{"formula": "AgZnGaSe3", "sg": "#8", "xc": "HSE06+D3", "calculated electronic band gap [eV]": 1.20}
{"formula": "BaY2S4", "sg": "#62", "xc": "r2SCAN for the defects, against the other code's G0W0 band edges", "p-type Fermi-level pinning energy relative to the G₀W₀ valence band maximum [eV]": 0.44, "n-type Fermi-level limit below the G₀W₀ conduction band edge [eV]": -0.91}
{"formula": "AuAl35N36", "sg": "#156", "xc": "r2SCAN", "volumetric mass density [g/cc]": 3.60, "energy relative to competing phases [meV per atom]": 76, "atomization energy per atom [eV/atom]": 5.70, "total density of states (TDOS) at E_F [per eV per atom]": 0.05}
{"formula": "Ca2PdZn", "sg": "#11", "xc": "r2SCAN", "net magnetization [μB/atom]": 0.00}
{"formula": "Hf3CuGa3", "sg": "#63", "xc": "r2SCAN", "bulk modulus B_0 [GPa]": 135}
{"formula": "Ag3Sn2Ge3P6", "sg": "#217", "xc": "r2SCAN+rVV10", "E_f [eV/atom]": -0.07}
{"formula": "SrCrZr7O16", "sg": "#1", "xc": "r2SCAN0", "calculated smallest direct band-gap energy E_g,dir [eV]": 5.30, "volumetric mass density [g/cc]": 5.49, "energy relative to competing phases [meV per atom]": 56}
{"formula": "Zr3GaC", "sg": "Cmcm", "xc": "r2SCAN", "average volume per atom [Å^3/atom]": 17.8}
{"formula": "Li8Mn4O11", "sg": "#1", "xc": "HSE06", "calculated electronic band gap [eV]": 3.24}
{"formula": "Zn2GeSiP4", "sg": "I-4", "xc": "HSE06", "calculated electronic band gap [eV]": 1.87}
{"formula": "(0001)-oriented Ba12PtAu6 surface", "sg": "#148", "xc": "r2SCAN", "surface formation energy [J/m2]": 0.31}
{"formula": "ZrTi2C2", "sg": "#166", "xc": "r2SCAN", "average volume per atom [Å^3/atom]": 13.4}
{"formula": "K2Ni(NO3)4", "sg": "Cc", "xc": "r2SCAN+rVV10", "average volume per atom [Å^3/atom]": 13.3}
{"formula": "Hf3Al3C5", "sg": "#194", "case": "dilute limit of Ge doping", "xc": "PBEsol", "enthalpy of solution of Ge substituting for C [eV]": 1.91, "E_sol(Ge_C) at the solubility limit [eV]": 1.97, "relaxation volume of Ge on the C site [Å³]": 14.2}
{"formula": "Ti4N5", "sg": "#87", "xc": "r2SCAN+rVV10", "bulk modulus B_0 [GPa]": 250}
{"formula": "La3Nb2N6", "sg": "#139", "xc": "r2SCAN", "E_f [eV/atom]": -1.56}